Calculated properties

crystal, symmetry, theory, modulus of elasticity in shear [GPa], Young's modulus (Y) [GPa]
KScO₂, "Pna2₁, orthorhombic", r2SCAN, 20, 53
Cu₄NiAl₃S₈, "P4̄, tetragonal", r2SCAN, 38, 99
Dy₂CF₂, "R3̄m, rhombohedral", r2SCAN+rVV10, 37, 92
Al₂VTe₄, "R3̄m, rhombohedral", r2SCAN+rVV10, 18, 44
TaW, Pm-3m, r2SCAN, 72, 197
SrMgSbCl, "P6₃mc, hexagonal", r2SCAN+rVV10, 17, 44
Ag13Cu10Te3I21, Pmm2, r2SCAN+rVV10, 7, 20
CsZr₃Se₆, "Cm, monoclinic", r2SCAN, 13, 33
RbTa(PO4)2, P-3, r2SCAN, 23, 51
Ag₂CdSiTeSe₃, "Cm, monoclinic", r2SCAN+rVV10, 13, 37
CrCo₆Be₅, "Cmmm, orthorhombic", r2SCAN, 144, 358
NaSc₃Ga₄Hf₂N₁₀, "R3m, rhombohedral", r2SCAN, 99, 248
CsZr11Al3Sb2, P4/mmm, r2SCAN, 30, 77
Fe₂PN₃, "Cmc2₁, orthorhombic", r2SCAN, 69, 183
InSbTe₃, "Pnma, orthorhombic", r2SCAN+rVV10, 10, 27
TbCoGe₂, "Cmcm, orthorhombic", r2SCAN, 47, 125
Fe₃Ni₅Si, "P4/mmm, tetragonal", r2SCAN, 86, 224
KYSiS₄, "P2₁, monoclinic", r2SCAN, 16, 41
Pt₃Sc₂Te₃, "Imm2, orthorhombic", r2SCAN, 38, 99
Sc3GeN3, P4/mmm, r2SCAN, 40, 109
MoB₆O₁₂, "R3̄, rhombohedral", r2SCAN, 26, 66
NaIn₅Se₈, "F4̄3m, cubic", r2SCAN+rVV10, 11, 30
ThOTe, "P4/nmm, tetragonal", r2SCAN, 29, 68
CdAlSbTe, "Pmn2₁, orthorhombic", r2SCAN+rVV10, 21, 55
Sr₄Ni₃O₁₀, "P2₁/c, monoclinic", r2SCAN, 57, 148
C₈H, "P3̄m1, trigonal", r2SCAN+rVV10, 132, 319
K₂CuNbOTe₃, "P2₁/c, monoclinic", r2SCAN, 9, 23
TiMnOs₂, "Fm3̄m, cubic", r2SCAN, 130, 332
Ta₃RhGe₂C, "Fd3̄m, cubic", PBEsol, 122, 314
Ni₃RhPt₂, "P2/m, monoclinic", r2SCAN, 99, 260
spinel LiV₂O₄, -, r2SCAN, 68, 178
MgNiCu2Sb2, I212121, r2SCAN+rVV10, 38, 101